1. clean W(110) surface, surface W atom (bonded to 10 W, and to F of the adsorbate; level with the adsorbate-free surface's top heavy atom; one of 4 alike) beside reacted XeF2 (split into Xe (on W) and 2 × F (on W)), adsorption density 0.88 nm⁻²: RPBE ΔSCF on r²SCAN+rVV10 geometries (remark: its lab check passed, but had no case like this; other products may be lower) W 4f7/2 BE (vs. EF, one-point calibration to experiment) 31.40 eV, tungsten 4f7/2 core-electron binding energy shift (ΔCEBE) from the same level in the substrate 0.01 eV